r2SCAN+U run on Cr₂ZrSbO₈ (Cmmm) finished: interband imaginary permittivity ε″ at 3 eV = 0.40, interband imaginary permittivity ε″ at 5 eV = 4.4